Calculations on the (110) surface of Rb4As2S5 (Cm) with DFT (r2SCAN) yield a γ_surf of 0.19 J m-2.